| Crystal | Symmetry | Theory | Remark | Enthalpy of mixing ΔH_mix from the F-43m end members HgS and PbS [meV atom⁻¹] |
|---|---|---|---|---|
| Hg3PbS4 | #215 | TPSS | doubtful: the cell and its end members may not have kept one structure | 17.32 |
| HgPb3S4 | #215 | MS1 | doubtful: the cell and its end members may not have kept one structure | 27.13 |